First-principles data

Q: What does GGA-PBEsol give for CrIr$_2$Ru [P4/mmm] (using the NbRuIr$_2$ cell parameters)?
A: The magnetic moment is 0.22 μB/atom.

Task: estimate the PET-MAD-S 1.6 (machine-learned potential) result for HfInSc [P4/nmm].
Answer: elastic constant C44 22.84 GPa, Poisson's ratio (Hill average) 0.304, longitudinal speed of sound in a polycrystal 3.721 km/s, transverse speed of sound in a polycrystal 1.973 km/s and elastic Debye temperature 228.8 K